compound  space group  theory  result  experiment
monoclinic Rb4As2S5  Cm, no. 8  r²SCAN + SOC  valence spin splitting 0.00 meV; conduction spin splitting 32 meV  -
Sc6AsS3  P21/m  DFT (r2SCAN)  energy of formation -1.57 eV/atom  -
tetragonal Zn2SiTe4  I-42m, no. 121  r²SCAN+rVV10  mean Bader charge (Zn) 0.57 e; mean Bader charge (Si) 0.90 e; mean Bader charge (Te) -0.51 e  -
cubic Fe3Ge  Pm-3n, no. 223  DFT (r2SCAN)  energy of formation -0.07 eV/atom  -
tetragonal U2N2Po  I4/mmm, no. 139  DFT (r2SCAN)  nearest neighbours (U–N) 2.27 Å; nearest neighbours (U–Po) 3.50 Å  -
monoclinic CuUCl6  C2/m, no. 12  r²SCAN+U+rVV10  volume 25.1 Å³/atom  -
rhombohedral K2PbGeBr6  R3, no. 146  r²SCAN+rVV10 shifted to the HSE06 gap  refractive index at 589 nm (across c) 2.36; refractive index at 589 nm (along c) 2.32  -
MgTi3N  Cmcm  DFT (r2SCAN)  elastic constant (C44) 90.3 GPa; elastic constant (C55) 76.1 GPa; elastic constant (C66) 26.4 GPa  -
monoclinic La3Rh2Ge4  C2/m, no. 12  DFT (r2SCAN)  elastic constant (C44) 36.8 GPa; elastic constant (C55) 41.1 GPa; elastic constant (C66) 62.5 GPa; elastic constant (C15) 8.6 GPa; elastic constant (C25) -2.2 GPa; elastic constant (C35) -13.2 GPa  -
tetragonal Pd2PtBi  P4/mmm, no. 123  DFT (r2SCAN)  mean interband ε2 from 800 to 2500 nm 20  -
orthorhombic Rh2IrPt2  Immm, no. 71  DFT (r2SCAN)  unscreened plasma energy of free electrons 7.43 eV; least unscreened plasma energy over polarisations 6.79 eV; plasmonic quality −ε1/ε2 at 633 nm 1.1; sunlight absorbed by an opaque piece 17 %; daylight through a 10 nm film 11 %; width of hyperbolic range 0.00 eV  -
hexagonal K2PdO3  P63/mcm, no. 193  r²SCAN + SOC  valence spin splitting 0.00 meV; valence spin splitting coefficient α 0.00 eV Å; conduction spin splitting 0.00 meV; conduction spin splitting coefficient α 0.00 eV Å  -
trigonal Ca9Bi3N2  P-3m1, no. 164  r²SCAN+rVV10  electrons per atom (filled shells, Bi 6s) 1.8; band centre from the Fermi level (filled shells, Bi 6s) -11.88 eV; electrons per atom (filled shells, Bi 6p) 4.9; band centre from the Fermi level (filled shells, Bi 6p) -3.41 eV; electrons per atom (filled shells, N 2p) 4.9; band centre from the Fermi level (filled shells, N 2p) -3.54 eV  -
tetragonal BaZnGaGe2  I-4m2, no. 119  DFT (r2SCAN)  states at the Fermi level 0.20 per eV per atom  -
tetragonal ordered Hf0.2Ti0.8Fe  P4/mmm, no. 123  DFT (r2SCAN)  resistivity times mean free path along worst axis 26.1 ×10⁻¹⁶ Ω m²  -
monoclinic Cu2HgF4  C2/c, no. 15  DFT (r2SCAN)  states at the Fermi level 0.27 per eV per atom  -
monoclinic Ba2Fe2P2N  C2/m, no. 12  DFT (r2SCAN)  bulk modulus 59 GPa  -
cubic Rb3Tm2Cu4Br13  Pn-3, no. 201  r²SCAN+rVV10  bulk modulus 26 GPa  -
rhombohedral CsNa2BiBr6  R3, no. 146  r²SCAN+rVV10  band centre from the valence band top (filled shells, Br 4p) -1.13 eV  -
tetragonal CaNiPdAs2  I-4m2, no. 119  DFT (r2SCAN)  states at the Fermi level per eV per atom of its element (Ca 3d) 0.23; states at the Fermi level per eV per atom of its element (Ni 3d) 0.72; states at the Fermi level per eV per atom of its element (Pd 4d) 0.28; states at the Fermi level per eV per atom of its element (As 4s) 0.036; states at the Fermi level per eV per atom of its element (As 4p) 0.31  -
hexagonal FePt3  P63/mmc, no. 194  DFT (r2SCAN)  net moment 1.24 μB/atom  FePt3 (disordered fcc, Fm-3m): saturation moment per atom = 1 μB (disordered by cold working, low temperature)
tetragonal Ti4MoIr5  P4/mmm, no. 123  DFT (r2SCAN)  field gradient Vzz (Mo) 2.41 ×10²¹ V/m²; field gradient's asymmetry (Mo) 0.00; quadrupole coupling size (Mo) 1.28 MHz; highest NQR line (Mo) 0.385 MHz  -
La2Be2O5  C2/c  DFT (r2SCAN)  mean electron mass 2.30 m_e  -
triclinic C15H13N3  P-1, no. 2  r²SCAN+rVV10  electron density of states mass 7.2 m_e; effective density of conduction states at 300 K 4.8e+20 per cm³; distance to the next conduction band 0.01 eV; hole mass 36 m_e; hole density of states mass 18 m_e; effective density of valence states at 300 K 1.9e+21 per cm³  -